Calculated properties

crystal, system, theory, remark, "optical charge-transition level from charge -2 to -3, relative to the 4H-SiC VBM [eV]", energy gained by relaxing the defect in charge state -3 from the geometry of charge state -2 [eV], "optical charge-transition level from charge -3 to -2, relative to the 4H-SiC VBM [eV]", energy gained by relaxing the defect in charge state -2 from the geometry of charge state -3 [eV], mass-weighted distortion ΔQ (-2/-3) [amu^½ Å]
a Si vacancy near the interface of SiO2 on the polar faces of 4H-SiC (model 3), "3.2 Å into the 4H-SiC from interface 1, the Si face, (0001), of 4H-SiC against SiO2, at a site bonded to 4 C", hybrid DFT (HSE06), one site in one model; this method missed its lab check, 3.16, 0.36, 2.44, 0.35, 0.8